Computed values

NbRu2Fe in P4/mmm, neutral Ru vacancy, 32-atom cell, from the pure elements; DFT (PBEsol); formation energy 1.83 eV
rutile tin(IV) oxide in P4$_{2}$/mnm, substitutional As impurity at the O site, doped with 6.25% arsenic; r2SCAN+D3(BJ); net magnetic moment of the simulation cell (spin only) 1 μ_B; highest spin moment of any atom 0.441 μ_B
Pd$_{3}$In(3 1 1) in Pm$\bar{3}$m, t$_{film}$ = 4.8 Å; HSE06 hybrid DFT (remark: doubtful: it includes the strain energy of another functional's geometry); surface formation energy 1.39 J m-2
Ca2Pd2Ga in C2/c; r2SCAN meta-GGA; average volume per atom 21.3 Å^3/atom
Sr$_{3}$Sc$_{2}$Cu$_{2}$O$_{5}$Se$_{2}$ in I4/mmm, neutral missing O atom (4-fold site), relative to the pure elements, supercell of 28 atoms; vdW-DF (remark: doubtful: it includes the strain energy of another functional's geometry); formation energy 6.87 eV
CrMoCN in P3m1; PET-OMat-S (machine-learned potential) (remark: without LO-TO splitting); highest phonon wavenumber at q = 0 (without LO–TO splitting) 632 cm-1
Al5P2Sb3 in R3m, (11-20) surface, 8.3 Å film; SCAN; E$_{vac}$ − E$_{CBM}$ 4.20 eV
SnSb2Te4 in R-3m, Mo substituting for Sb, 1 in 8; rVV10; net magnetic moment of the simulation cell (spin only) 3 μ_B; highest spin moment of any atom 2.208 μ_B
In$_{2}$Ga$_{6}$Se$_{7}$S in P3m1, neutral missing Se atom (site 3 of 7), relative to the pure elements, supercell of 48 atoms; r2SCAN+D3(BJ); formation energy 3.31 eV
CaCuSn(10$\bar{1}$0) in P$\bar{6}$2m, t$_{film}$ = 12.7 Å; PET-OMAD-S (machine-learned potential); surface formation energy 0.85 J m-2
BaSr2Ti3O9 in P4/mmm; HSE06 hybrid DFT; calculated widest band gap in the vicinity of the Fermi level 3.181 eV; calculated HOMO-LUMO energy gap ΔE$_{HL}$ 3.181 eV
CaSc$_{2}$In$_{3}$ in P4/mmm, substitutional Ba impurity at the Ca site, 1/4 substitution; DFT (PBEsol); substitution energy E$_{sub}$ 0.40 eV
Ru$_{5}$Ir$_{4}$(1 0 0) in I4/mmm, t$_{film}$ = 12.1 Å; DFT-LDA; electronic DOS in a window of about ±0.2 eV centered on the Fermi energy 1.156 states/eV per atom
Ta$_{2}$W in Cmcm; HISS; calculated bandgap 0.00 eV
TiMnRh$_{2}$ in P4/mmm; HSE06 hybrid DFT; electronic DOS in a window of about ±0.2 eV centered on the Fermi energy 0.136 states/eV per atom; spin polarization near the Fermi level 28.86 %; highest spin moment of any atom 4.263 μ_B
Mg3Cd2BeS3Te3 in Cm; rSCAN (remark: doubtful: it includes the strain energy of another functional's geometry); excess enthalpy over a mechanical mixture of Cm Cd$_{5}$BeS$_{3}$Te$_{3}$ and Cm Mg$_{5}$BeS$_{3}$Te$_{3}$ 27.66 meV/atom